Computed values

At the r2SCAN meta-GGA level, SrPdZn2Al (space group No. 44) shows a Pd quadrupolar coupling constant CQ (absolute value) of 46.6 MHz, a highest-frequency Pd NQR line of 13.7 MHz, a zz component of the Al electric-field-gradient tensor in its principal axis system of 1.12 ×10²¹ V/m², an EFG asymmetry parameter η at the Al site of 0.84, an Al quadrupolar coupling constant CQ (absolute value) of 3.95 MHz and a highest-frequency Al NQR line of 1.07 MHz.